Simulation summary

Crystal & Space group & Case & Method & Result \\
\hline
Cd24Be7GaSe32 & P-43m & - & r2SCAN+rVV10 & cell volume per atom 25 Å^3/atom \\
GeW7Si16O48 & C2 & - & r2SCAN+U & ρ 4.90 g/cm³; E_compound − E_competing phases 87 meV per atom \\
Ag2Al2Te3Se(11-1) surface & C2 & - & r2SCAN+rVV10 & electron affinity E_ea calculated with a semilocal XC functional 3.72 eV; semilocal IP 5.47 eV \\
SmCrB4 & Pbam & - & r2SCAN+rVV10 & ρ 6.68 g/cm³; E_compound − E_competing phases -71 meV per atom; N(E_F) 0.05 per eV per atom \\
Pt3Si2(110) surface & Cmcm & - & r2SCAN & work function Φ 5.0 eV \\
La4Ru & I41/amd & - & r2SCAN & net spin moment 0.0 μB per atom \\
TaFeGe & Pnma & - & r2SCAN & ΔH_f -0.3 eV/atom \\
Sc5Ni4Si6 & Immm & - & PBEsol & net spin moment 0.0 μB per atom \\
MgSnBi2 & I-42d & Vac_Mg⁰ center & r2SCAN+rVV10 & ΔM_tot per vacancy 0.00 μ_B \\
Cd3GaO4 & Pmn21 & (101) surface & r2SCAN & surface energy per unit area 0.7 J m⁻² \\
CdInPS & I2_12_12_1 & - & r2SCAN & shear modulus 24 GPa; tensile modulus 63 GPa \\
MgSnSb2 & I-42d & - & r2SCAN+rVV10 & degree of elongation of the equilibrium particle shape 1; flatness of the Wulff polyhedron 1; area fraction of the dominant facet family in the Wulff shape 29 %; weighted surface energy of the Wulff shape 0.614 J m⁻²; formation energy ΔE_f for a 5 nm crystallite -0.027 eV/atom; sphericity (Wulff construction) 0.97 \\